Task: estimate the r2SCAN+rVV10 result for In(101)/single-layer SnO.
Answer: unrelaxed work of separation 0.382 J/m², spacing 3.165 Å, work function of the contact 3.925 eV and change of vacuum level on adding the sheet -0.171 eV

Task: estimate the r2SCAN+rVV10 result for NaF(110) covered by Pd(001).
Answer: spacing 2.40 Å

Q: What does r2SCAN+rVV10 give for Na3OCl(110) [Pm-3m] on ZrO2(100) [P42/nmc]?
A: The work of separation is 1.68 J/m², the shortest distance across is 2.08 Å and the interface dipole is -3.59 eV.

Task: estimate the r2SCAN+rVV10 result for BaTiO3(110) [P4mm] on CdP2(100) [Pna21].
Answer: work of separation 0.88 J/m², shortest distance across 2.21 Å and interface dipole -0.47 eV

Q: What does r2SCAN+rVV10 give for Pm-3m BaMoO3(111) on Cm AlGa3N4(010) [wurtzite (11-20)] (remark: this method failed a lab check: work of separation)?
A: The work of separation is 2.19 J/m².

Task: estimate the DFT (r2SCAN) result for ZrNi2Si2 on a c-BN(110) substrate.
Answer: interface energy 3.25 J/m²

Task: estimate the r2SCAN with hybrid band edges result for a-Ho0.6Ge0.4O1.7/4H-SiC (remark: a learned potential made the glass; 4f levels left out).
Answer: hole barrier 2.419 eV

Task: estimate the r2SCAN+rVV10 result for BeS(110) [F-43m] on CaMg2Bi2(10-11) [P-3m1].
Answer: work of separation 0.29 J/m², shortest distance across 2.57 Å and interface dipole 0.07 eV

Q: What does r2SCAN+rVV10 with HSE06 band edges give for YNi2(110) [Fd-3m] on GaAs(110) [F-43m] (remark: this method failed a lab check: a barrier's change between two metals on one substrate)?
A: The electron barrier is 0.86 eV and the hole barrier is 0.45 eV.

Task: estimate the r2SCAN+rVV10 result for TiAlN2(110) [P4/mmm] [rock salt (100)] on BeO(10-10) [P63mc].
Answer: shortest distance across 1.86 Å and interface dipole -0.24 eV

Q: What does DFT (r2SCAN) give for an OsSr gate electrode on a-HfO2 (remark: a learned potential made the glass; this method failed a lab check: effective work function on HfO₂)?
A: The effective work function is 3.363 eV.

Task: estimate the r2SCAN with HSE06 band edges result for RhPb2 on an AlAs(001) substrate (remark: this method failed its lab check).
Answer: electron barrier 0.85 eV and hole barrier 1.14 eV

Q: What does r2SCAN with HSE06 band edges give for ScZn on a 6H-SiC(0001) substrate (remark: this method failed its lab check)?
A: The electron barrier is 1.16 eV and the hole barrier is 1.75 eV.

Task: estimate the r2SCAN+rVV10 result for ThGe(100) [Fm-3m] on FeP2(001) [Pnnm] (remark: this method failed a lab check: work of separation).
Answer: work of separation 2.54 J/m²

Q: What does r2SCAN+rVV10 give for Ti-ended Ti2AlC(0001) covered by Zn(0001)?
A: The work of separation is 3.57 J/m², the contact angle is 0 degrees and the spacing is 2.26 Å.

Q: What does r2SCAN+rVV10 give for Fm-3m MgO(100) on Fm-3m HfO2(111)?
A: The work of separation is 1.11 J/m², the shortest distance across is 2.01 Å and the interface dipole is -1.15 eV.

Q: What does r2SCAN+rVV10 with HSE06 band edges give for P63/mmc Ti3Al(0001) on Cmc21 BaMgF4(010) (remark: this method failed a lab check: a barrier's change between two metals on one substrate)?
A: The electron barrier is 1.85 eV and the hole barrier is 7.62 eV.

Task: estimate the DFT (r2SCAN) result for largely disordered Zr3Cr on amorphous Al2O3 with 7 O/nm² between them (remark: a learned potential made the glass).
Answer: work function of the parted electrode 3.287 eV

Q: What does r2SCAN+rVV10 give for Fd-3m C(100) on P63/mmc AgAlO2(11-20)?
A: The work of separation is 1.84 J/m², the shortest distance across is 1.44 Å and the interface dipole is 1.27 eV.

Task: estimate the a dielectric-dependent hybrid + SOC result for the junction between β-Ga1.5Al0.5O3 and β-Al0.5In0.25Ga1.25O3 on a (−201) β-Ga2O3 substrate.
Answer: electron barrier from the first layer into the second -0.061 eV, calculated first layer's gap 5.409 eV and calculated second layer's gap 5.183 eV

Task: estimate the r2SCAN+rVV10 with HSE06 band edges result for Ga4GeO8(20-1) [C2/m] covered by CaGa4O7(20-1) [C2/c].
Answer: valence offset (film less substrate) 1.05 eV and conduction offset (film less substrate) 1.29 eV

Task: estimate the r2SCAN+rVV10 result for Pnma YF3(010) on R3m GeTe(11-20).
Answer: work of separation 0.23 J/m², shortest distance across 2.95 Å and interface dipole 0.05 eV

Q: What does r2SCAN+rVV10 with HSE06 band edges give for AlSb(110) [F-43m] covered by GeO2(10-11) [P3121]?
A: The valence offset (film less substrate) is -3.60 eV and the conduction offset (film less substrate) is 0.28 eV.

Task: estimate the r2SCAN with hybrid band edges result for a-Si0.8Tm0.2O1.9/4H-SiC (remark: a learned potential made the glass; this method failed a lab check: barrier for electrons; 4f levels left out).
Answer: electron barrier 2.18 eV